[PET-OMat-S (machine-learned potential)] β-tin nitride: bulk modulus = 110 GPa; vs experiment: Sn3N4 (γ, spinel, Fd-3m): bulk modulus = 149 GPa (equation of state)
[PET-MAD-S 1.6 (machine-learned potential)] LuCdGe in P6₃mc: formation energy = -0.4 eV/atom